Calculated properties

1. GaAlN2 (space group P-4m2): LDA cell volume per atom 10.7 A^3/atom